Simulation summary

M-phase (P21/c) ZrO2 (-111) film with 6 layers of metal ions and vacuum on both sides, dopants in the middle layers: 1 Si for Zr in a bare 2×1 cell of 89 Å² / r²SCAN+rVV10 (remark: not checked against measurements) / Si solution energy E_sol (α-cristobalite as source, monoclinic ZrO2 as by-product): 2.203 eV per Si / unsigned change in vacuum-level step relative to the undoped film: 0.19 eV